Calculated properties

Ru(Me-amd)2(CO)2 adsorbed on Ru(10-15) precovered with 5.9 O per nm², 1.69 nm² cell, Me-amd: N,N'-dimethylacetamidinate by rev-vdW-DF2 (remark: the layer rearranges into a higher form than its reference, and a lower one may exist; the search may have missed a lower arrangement of the layer) → shortest adsorbate-surface Ru-Ru bond length 2.79 Å, shortest N–Ru bond length between adsorbate and surface 2.04 Å, shortest C–Ru bond length between adsorbate and surface 2.01 Å, longest Ru–N bond in the adsorbed species 2.33 Å, longest C–N bond in the adsorbed species 1.48 Å, intramolecular C–C bond length of the adsorbed species 1.50 Å